First-principles data

defect complex of an oxygen vacancy and an added hydrogen atom near the a-SiO2/a-InGaZnO4 heterointerface (model 2), 5.7 Å deep in a-SiO2, measured from interface 2 | DFT-HSE06 (remark: one site in one model) | M_tot (spin) for charge state +1: 0.00 μB | shortest bond distance from the H atom, to a neighbouring Si, charge state +1: 1.466 Å | atomic charge of H in the intrinsic atomic orbital basis, charge state +1: -0.16 e
O vacancy near the interface of SiO2 on the ±c polar faces of 4H-SiC, a-SiO2, 3.4 Å from interface 1 with the Si-terminated (0001) face of 4H-SiC, 2-Si-bonded site | DFT-HSE06 (remark: one site in one model) | M_tot (spin) for charge state +2: 0.00 μB | d(Si–Si), shortest across the vacancy in the +2 charge state: 5.48 Å
interstitial H near the a-Al2O3/a-InGaZnO4 interface, within amorphous InGaZnO4, 0.5 Å off interface 1, attached to 1 O in charge state q = +1, to 1 Ga and 1 Zn in charge state q = -1 | DFT-HSE06 (remark: one site in one model) | M_tot (spin) for charge state -1: 0.00 μB | shortest bond distance from the H atom, to a neighbouring Zn, charge state -1: 1.567 Å | atomic charge of H in the intrinsic atomic orbital basis, charge state -1: -0.38 e
interstitial Co inside the layer in free-standing monolayer 2H-MoTe2 | DFT-HSE06 (remark: such sites, shapes and spins missed their lab check) | total magnetic moment (spin only) in charge state 0: 1 μB | Co–Mo bond length to the nearest neighbor (q = 0): 2.35 Å | Bader net charge on cobalt in charge state 0: -0.05 e | Co–Mo bond length to the nearest neighbor (q = -1): 2.42 Å | Bader net charge on cobalt in charge state -1: 0.15 e | Co–Mo bond length to the nearest neighbor (q = -2): 2.43 Å
substitutional Sn–Se vacancy complex, with Sn at the W site, in freestanding monolayer 2H-WSe2 | DFT-HSE06 (remark: the spin is unsure; may be a broken-symmetry spin state; such sites, shapes and spins missed their lab check) | total magnetic moment (spin only) in charge state 0: 0.0 μB